DFT results

## barium thulium sulfide BaTm$_{2}$S$_{4}$ (space group Pnma, no. 62)
r²SCAN results
K$_{0}$: 68 GPa

## Ti6ON (space group P-31c)
r²SCAN results
K$_{0}$: 165 GPa

## ZrAg$_{20}$Au$_{15}$ intermetallic (space group Pmm2, no. 25)
r²SCAN results
K$_{0}$: 122 GPa

## IrSn$_{2}$ intermetallic (space group Fm-3m, no. 225)
r²SCAN results
K$_{0}$: 130 GPa

## LiHC2O2 (space group P-1)
r2SCAN+rVV10 results
K$_{0}$: 43 GPa

## barium tin oxide Ba$_{3}$SnO$_{5}$ (space group I4/mcm, no. 140)
r²SCAN results
K$_{0}$: 68 GPa

## TlLuTe2 (space group R-3m)
r²SCAN results
K$_{0}$: 35 GPa

## Ag2InAlO4 (space group P2/m)
r²SCAN results
K$_{0}$: 147 GPa